Simulation summary

With r²SCAN+D3(BJ)-ATM, we obtain for the monoclinic CuBiO3 (001) surface (P21/c, no. 14) (t_film = 12.6 Å) a surface energy of 0.51 J/m^2. With DFT-r2SCAN, we obtain for the tetragonal V8Pt (101) surface (I4/mmm, no. 139) (t_film = 11.4 Å) a workfunction of 3.76 eV. With vdW-DF-C09, we obtain for neutral zinc on the mercury site in rhombohedral HgZn2S2Se (R3m, no. 160) (24-site supercell, all Δμ = 0 relative to the elemental phases) (remark: doubtful: it includes the strain energy of another functional's geometry) an E_f of -1.06 eV. Calculations on Zn substituting for Ti (site 2 of 2) in TiAl3 (I4/mmm) (25% Zn) with LAK yield a density of states N(E) averaged over approximately EF ± 0.4 eV of 0.426 states/eV per atom. With r²SCAN+SOC, we obtain for Te substituting for Se in Pd2Se3 (R-3c) (1 in 24) (remark: doubtful: it includes the strain energy of another functional's geometry) an energy of substitution of 0.11 eV. With DFT-PBEsol, we obtain for the neutral lanthanum vacancy (site 1 of 3) in orthorhombic CaLa3Pt2 (Pmc21, no. 26) (24 atoms/cell) a density of states N(E) averaged over approximately EF ± 0.4 eV of 0.929 states/eV per atom. Calculations on Sr2Pt2GaAl (Ibam) with DFT-r2SCAN yield a calculated bandgap of 0.00 eV. With DFT (LDA), we obtain for the tetragonal Mg2SnSiAs4 (100) surface (I-4, no. 82) (t_film = 15.0 Å) an E_vac − E_VBM of 4.83 eV. With r²SCAN+rVV10+SOC, we obtain for a zinc-for-silver substitution in monoclinic Pt2AgB (P21/m, no. 11) (1 out of 8) a density of states N(E) averaged over approximately EF ± 0.4 eV of 0.255 states/eV per atom. With CAM-B3LYP, we obtain for a fluorine-for-oxygen substitution (next to 3 Bi) in triclinic MgBi4O8 (P-1, no. 2) (6.25% F doping) (remark: doubtful: the run may have ended in a false, metastable or unconverged electronic or spin state) a calculated maximum gap around the Fermi energy of 0.845 eV, a calculated E_gap (HOMO-LUMO) of 0.000 eV, a M_tot per cell of 0.250 μ_B and a highest spin moment of any atom of 0.054 μ_B. Calculations on Zr substituting for Y (site 2 of 2) in Y3Zn2Ga4 (C2/m) (1 in 9) with DFT-HSE06 yield a density of states N(E) averaged over approximately EF ± 0.4 eV of 0.375 states/eV per atom. Calculations on monoclinic CsRbAg6Te4 (C2/m, no. 12) with HISS yield an atomic volume of 39.3 Å³/atom.